Q: What does HSE give for La<sub>3</sub>Al<sub>15</sub>Zr<sub>5</sub>O<sub>37</sub> (space group Cc)?
A: The Zr-site bond distance averaged over the first neighbor shell is 2.096 Å.